surface reaction Al(CH3)3Cl(ads) + Ti(CH3)Cl2(ads) → Ti(CH3)2Cl2(ads) + Al(CH3)2Cl(ads) on Al-terminated Al3Ti(110) by optB88-vdW//rev-vdW-DF2 (remark: the same calculation in rev-vdW-DF2 missed its lab check; the saddle is only one stage's, and another may be higher; DFT didn't follow the whole path) -> transition-state energy relative to the separately adsorbed reactants 0.10 eV
amorphous SiO2 with 4.1 OH per nm², reaction O-H* + Ru(EtCp)2 → O-Ru(EtCp)* + EtCpH (Ru(EtCp)2 = bis(ethylcyclopentadienyl)ruthenium) at a full inhibitor layer of methanesulfonic acid (bound by MeSO3H + OH* → CH3SO3* + H2O; 3.4 per nm²), 1.45 nm² cell by HSE06-D3(BJ)//r2SCAN+rVV10 (remark: not checked against measurements; a spectator ligand has slipped on or left its metal; one patch of a glass that a learned potential made; the slab has a lower form) -> E_TS − E(separated reactants) 3.17 eV, barrier height measured from the adsorbed state 4.01 eV, reaction energy to the adsorbed products, relative to the separated reactants 3.20 eV
a-ZrO2/a-Al2O3 stack, O atom (bonded to 2 Al at 1.84 to 1.92 Å and 1 Zr at 2.10 Å; 2.2 Å from the defect's centre; 0.4 Å into the amorphous Al2O3 from the interface) at an O vacancy (charge +2; 0.6 Å into the amorphous ZrO2 from the interface) in a stack by PBEsol ΔSCF on HSE06 geometries (remark: atoms' shifts narrowly missed their lab check; one small model of the interface; includes a wider rearrangement of the stack; includes this model's interface dipole) -> O 1s core-electron binding energy shift (ΔCEBE), zeroed at the interior average of the amorphous ZrO2 film without the defect 1.95 eV, ΔE_init(O 1s) relative to the mean binding energy inside defect-free a-ZrO2 1.33 eV, screening contribution to the O 1s binding-energy shift with respect to the average inside the a-ZrO2 without the defect 0.62 eV
Ru impurity at the coincidence-matched Cu(111)/bilayer-graphene heterointerface, one solute atom per 0.66 nm², matched at 12:13 surface cells, rotated by 16.1°, graphene strained by -1.5% and -1.5% by r2SCAN+rVV10 (remark: the same calculation in r2SCAN missed its lab check; an idealized interface, with no sites tried inside the graphene) -> change in work of separation per solute atom (Rice-Wang model, solute left on the graphene surface, negative for embrittlement) 4.29 eV, change in the work of separation per area (solute on the graphene fracture surface) 1.04 J/m²